Calculated properties

| formula | symmetry | system | functional | electronic DOS in a window of about ±0.4 eV centered on the Fermi energy [states/eV per atom] |
|---|---|---|---|---|
| Ni3ZnC | Pm-3m | Li substituting for Zn, 1 in 8 | DFT-r2SCAN | 0.584 |